Simulation summary

revTPSS predicts that GaCuPtMg (space group F-43m) has a DOS near EF (about ±0.2 eV) of 0.297 states/eV per atom and an average electron speed at the Fermi level of 10.75 10⁵ m/s. SCAN predicts that Al5Ti (space group Amm2) has a DOS near EF (about ±0.2 eV) of 0.528 states/eV per atom. r2SCAN+SOC gives Cu2Hf (space group P6/mmm) a DOS near EF (about ±0.2 eV) of 0.462 states/eV per atom and an average electron speed at the Fermi level of 4.667 10⁵ m/s. WC gives MgBa3O (space group Pm-3m) a DOS near EF (about ±0.2 eV) of 1.012 states/eV per atom. rev-vdW-DF2 gives NbS (space group P-6m2) (+2% biaxial strain in the (10-10) plane, other dimensions held) a DOS near EF (about ±0.2 eV) of 0.679 states/eV per atom, an average electron speed at the Fermi level of 5.357 10⁵ m/s, an energy relative to the unstrained structure of 17.04 meV/atom and a mean in-plane stress (negative in compression) of 8.107 GPa. r2SCAN gives AlPd (space group Pmmn) (at the lattice parameters of NiAl) a DOS near EF (about ±0.2 eV) of 0.341 states/eV per atom and an average electron speed at the Fermi level of 8.169 10⁵ m/s. LDA gives AlGaAsN (space group P3m1) a DOS near EF (about ±0.2 eV) of 0.145 states/eV per atom. vdW-DF2 gives AlTa4Si (space group I422) a DOS near EF (about ±0.2 eV) of 0.655 states/eV per atom. WC predicts that BaZn2Sn (space group R-3m) has a DOS near EF (about ±0.2 eV) of 0.648 states/eV per atom and an average electron speed at the Fermi level of 4.861 10⁵ m/s. r2SCAN gives ScAg2In4 (space group P4/mmm) a DOS near EF (about ±0.2 eV) of 0.375 states/eV per atom. AM05 predicts that Ga4N3Sb (space group Pm) has a DOS near EF (about ±0.2 eV) of 0.191 states/eV per atom. LDA gives SnSTe (space group P6_3mc) (under uniaxial strain of +2% in the [1-100] direction, other dimensions fixed) a DOS near EF (about ±0.2 eV) of 0.306 states/eV per atom. LDA predicts that IrLaSiN (space group P4/nmm) has a DOS near EF (about ±0.2 eV) of 0.340 states/eV per atom. HSE06 gives NiTa (space group Cmcm) a DOS near EF (about ±0.2 eV) of 0.531 states/eV per atom and an average electron speed at the Fermi level of 3.320 10⁵ m/s. vdW-DF2 predicts that IrCoLuGe2 (space group I-4m2) has a DOS near EF (about ±0.2 eV) of 0.630 states/eV per atom. r2SCAN+rVV10 predicts that zirconium ditelluride (space group R-3m) (under uniaxial strain of +2.4% in the [11-20] direction, other dimensions fixed) has a DOS near EF (about ±0.2 eV) of 0.184 states/eV per atom and an average electron speed at the Fermi level of 3.984 10⁵ m/s. HSE06 predicts that In2MgSc3 (space group P4/mmm) has a DOS near EF (about ±0.2 eV) of 0.534 states/eV per atom, a VRH shear modulus G of 35.03 GPa, a VRH-averaged elastic modulus E of 89.28 GPa, an elastic stiffness constant C11 of 82.18 GPa, an elastic stiffness constant C12 of 52.39 GPa and an elastic stiffness constant C13 of 60.37 GPa. WC gives V4WZr (space group F-43m) a DOS near EF (about ±0.2 eV) of 1.503 states/eV per atom. r2SCAN gives CuRh3Mg4 (space group R-3m) a DOS near EF (about ±0.2 eV) of 0.347 states/eV per atom. SG4 predicts that LaPt4Al3 (space group R-3m) has a DOS near EF (about ±0.2 eV) of 0.291 states/eV per atom. LDA gives In4NiIr (space group P4/mmm) a DOS near EF (about ±0.2 eV) of 0.473 states/eV per atom. MS2 predicts that Ni2ZnCa2 (space group Immm) (biaxially strained by +0.8% in the (100) plane) has a DOS near EF (about ±0.2 eV) of 0.497 states/eV per atom. r2SCAN gives L12 TiIr3 (space group Pm-3m) (at 10 GPa) a DOS near EF (about ±0.2 eV) of 0.616 states/eV per atom and an average electron speed at the Fermi level of 5.126 10⁵ m/s. LDA gives zinc tin arsenide (space group R3m) a DOS near EF (about ±0.2 eV) of 0.085 states/eV per atom. r2SCAN predicts that WPt5 (space group P-62m) (at 4.5 GPa) has a DOS near EF (about ±0.2 eV) of 1.017 states/eV per atom. HSE06 predicts that Cu3Ru2Mo3 (space group Amm2) has a DOS near EF (about ±0.2 eV) of 0.585 states/eV per atom. rVV10 gives Zr2SSeTe2 (space group P3m1) (+0.8% [11-20] uniaxial strain) a DOS near EF (about ±0.2 eV) of 0.498 states/eV per atom, an energy relative to the unstrained structure of 0.289 meV/atom and a uniaxial stress (tension positive) of 0.405 GPa. PBEsol predicts that Sc2CuO (space group R3m) (biaxially strained by -1.5% in the (0001) plane) has a DOS near EF (about ±0.2 eV) of 0.833 states/eV per atom, an average electron speed at the Fermi level of 2.274 10⁵ m/s, an energy relative to the unstrained structure of 4.204 meV/atom and a mean in-plane stress (negative in compression) of -3.118 GPa. AM05 predicts that SnSiGe2 (space group R3m) (biaxially strained by -1.5% in the (0001) plane) has a DOS near EF (about ±0.2 eV) of 0.049 states/eV per atom, an energy relative to the unstrained structure of 5.148 meV/atom and a mean in-plane stress (negative in compression) of -2.176 GPa. vdW-DF gives MgSc2C (space group R-3m) a DOS near EF (about ±0.2 eV) of 0.788 states/eV per atom and an average electron speed at the Fermi level of 2.374 10⁵ m/s. LDA gives Ta2CuAs4 (space group P-4m2) a DOS near EF (about ±0.2 eV) of 0.408 states/eV per atom. HSE06 predicts that CaNi2As2 (space group I4/mmm) (on the lattice of CaRu2As2) has a DOS near EF (about ±0.2 eV) of 0.372 states/eV per atom.